Computed values

At the DFT-PBE level, Zn₂Cd₂SSeTe₂ (Pm) (remark: doubtful: it includes the strain energy of another functional's geometry) shows an energy of mixing from Cd4SSeTe2 and Zn4SSeTe2 in the R3m structure of 11.66 meV/atom.